First-principles data

According to r2SCAN with spin–orbit coupling, holes in NaKSO₄ (P-3m1) (remark: The holes are so heavy that they may hop rather than move in bands, which the calculation assumes) has a thermopower at 300 K for a doping level of 1e+18 cm⁻³ of 812 μV K⁻¹, a thermopower at 300 K for a doping level of 1e+19 cm⁻³ of 614 μV K⁻¹, a thermopower at 300 K for a doping level of 1e+20 cm⁻³ of 415 μV K⁻¹ and a thermopower at 300 K for a doping level of 1e+21 cm⁻³ of 217 μV K⁻¹.
At the DFT (r2SCAN) level, Mg2CdZn2S5 (I-4m2) shows an average on-site force constant of Mg of 118 N/m, an average on-site force constant of Cd of 104 N/m, an average on-site force constant of Zn of 102 N/m and an average on-site force constant of S of 136 N/m.
According to r2SCAN+U and HSE06, Zr11VO24 (Pmm2) (remark: signs depend on the cell's orientation) has an e15 of 1.68 C m⁻², an e24 of 1.32 C m⁻², an e31 of 0.46 C m⁻², an e32 of 0.07 C m⁻² and an e33 of 0.15 C m⁻².
According to DFT (r2SCAN), Al₂CaSb₂O₇ (R32) (600 K) has a 100 × F_cubic/F_harmonic at classical thermal displacements of 23, a percentage contribution of four-phonon processes to the scattering of heat-carrying phonons of 14 and a 100 × κ_C/(κ_P + κ_C) of 13.
According to r2SCAN with spin–orbit coupling, holes in Ga4SnO7 (Pmn21) has a thermopower at 900 K for a doping level of 1e+18 cm⁻³ of 790 μV K⁻¹, a thermopower at 900 K for a doping level of 1e+19 cm⁻³ of 592 μV K⁻¹, a thermopower at 900 K for a doping level of 1e+20 cm⁻³ of 394 μV K⁻¹ and a thermopower at 900 K for a doping level of 1e+21 cm⁻³ of 196 μV K⁻¹.
At the r2SCAN with spin–orbit coupling level, electrons in Bi₂Sr₄O (I4/mmm) (remark: The undoped crystal's own electrons and holes change the coefficient by 10 μV/K or more up to 10¹⁸ per cm³ at 900 K, and the second set's often at heavier doping and lower temperature too. Those values hang on the gap, and on giving electrons and holes the same relaxation time. r2SCAN usually makes a gap too narrow. HSE06 gives these bands a gap of 0.86 eV) shows a max. power factor/τ (Seebeck magnitude ≥ 100 μV/K, T = 300 K) of 2.5 ×10¹⁰ W/(m K² s), a max. power factor/τ (Seebeck magnitude ≥ 100 μV/K, T = 600 K) of 7.7 ×10¹⁰ W/(m K² s) and a max. power factor/τ (Seebeck magnitude ≥ 100 μV/K, T = 900 K) of 22 ×10¹⁰ W/(m K² s).
According to DFT (r2SCAN), K2NiF4-type SnBa₂O₄ has an ε_∞ of 3.99, an ionic dielectric constant ε_ion of 13.4, an optical refractive index of 2.00, a birefringence Δn of 0.027, a R (below E_g) of 0.111 and an electronic polarizability of 13.7 Å³ per formula unit.
According to DFT (r2SCAN), NiTaP (Pnma) has a F_vib(50 K) of 42 meV per atom, a F_vib(100 K) of 40 meV per atom, a F_vib(200 K) of 26 meV per atom, a F_vib(298 K) of 2 meV per atom, a F_vib(600 K) of -112 meV per atom and a F_vib(1000 K) of -321 meV per atom.